HSE03 run on BiLi2NbO6 (No. 148), (11-20)-oriented surface, d_slab = 5.2 Å finished: computed smallest direct gap = 2.442 eV